DFT results

the reaction CH3CCHCCH* → CH3CCHC* + CH* on Al-terminated Ni2Al3(10-11); optB88-vdW//rev-vdW-DF2 (remark: the same calculation in rev-vdW-DF2 missed its lab check); activation energy from the adsorbed reactant 1.42 eV
Ru(0001), with a quarter layer of O in hcp hollows (2×2), band of the Ru-C stretch of CH bonded to two C and Ru (mixed with the antisymmetric Ru-C stretch of C bonded to two C and three Ru; one mode per cell) at the reacting site after the step RuCp2 → C10H9Ru* + H* (RuCp2 dissociates at a C-H bond of a ring), 1.0 nm² cell; rev-vdW-DF2 (remark: the product may have lower forms); mean length of the bonds involved in the stretch 2.192 Å
o-HfO₂ (Pca2₁, no. 29), substitutional silicon impurity at the hafnium site complexed with a substitutional lanthanum impurity at the hafnium site, charge 0, spin 1/2, about C1 symmetry, nucleus: Si with 4 O at 1.66 to 1.70 Å, part of the defect, 3.01 Å from the atom with the most spin; HSE06 hybrid DFT (remark: a lower, rearranged state exists; the electron may be partly the host's own); N↑ − N↓ in the atom's Voronoi cell -0.003 electrons; s-orbital spin population in the atom's PAW sphere -0.001 electrons; PAW-sphere p spin population of the atom -0.003 electrons; integrated d spin density inside the atomic PAW sphere 0.001 electrons
amorphous Ga-Zn oxide (Ga:Zn = 1:5), O atom (bonded to 4 Zn; 3.81 Å from the defect) at an O vacancy (charge +2; the missing O was bonded to 1 Ga and 2 Zn; nearest metals Zn at 1.8 Å, Zn at 1.8 Å, Ga at 2.9 Å, Zn at 3.1 Å and Zn at 3.5 Å); LAK on r²SCAN geometries (remark: such values missed their lab check; a learned potential made the glass); ¹⁷O quadrupole coupling constant (C_Q) 2.59 MHz
Si vacancy with added H near the interface of pseudomorphic Si0.5Ge0.5 on Si(001), 3.4 Å into the Si from interface 1; HSE06 hybrid DFT (remark: one site in one model); spin-only total magnetic moment of the supercell, charge state +1 0.00 Bohr magnetons; nearest-neighbour distance of the H atom (H–Si), q = +1 1.486 Å; IAO charge on the hydrogen atom (q = +1) -0.10 e
H elimination from cyclo[C(CH₃)(SiH)CHCHCHCH]* to cyclo[C(CH₃)(Si)CHCHCHCH]* + H* on HfSi(210) with Si termination (axes b < c < a); rev-vdW-DF2; breaking Si-H bond distance at the TS 2.21 Å; TS imaginary mode frequency with a frozen slab (absolute value) 617 cm^-1; net adsorbate charge at the transition state from Bader analysis -0.79 e; ΔZPE‡ (forward) -0.08 eV
slab model of the orthorhombic Pca21 Hf₀.₅Zr₀.₅O₂ (100) surface (free-standing, 6 cation layers), polar axis c, Hf and Zr in alternate planes, 1×2 cell, bare, doped with 2 Ga for Hf and 1 O vacancy per 51 Å² cell, dopants in the outermost cation layer at the face with the lower vacuum level before doping; LDA on r²SCAN+rVV10 geometries (remark: the same calculation in r2SCAN+rVV10 missed its lab check; the doped film is only metastable; the doped film is only metastable with the dopants in the middle); segregation energy per Ga atom from the film center, negative if favored -1.341 eV per Ga
corundum (Al₂O₃), substitutional chromium impurity at the aluminum site, charge -1, spin 2, about C1 symmetry, nucleus: O with 3 Al at 1.79 to 1.91 Å and 1 Cr at 2.04 Å, 2.04 Å from the atom with the most spin; r²SCAN on HSE06 geometries (remark: in a test radical the isotropic part was over 25% off the all-electron value); ¹⁷O hyperfine coupling (A_xx + A_yy + A_zz)/3 -9.53 MHz; anisotropic part b of the ¹⁷O hyperfine interaction (A∥ = a_iso + 2b) -0.97 MHz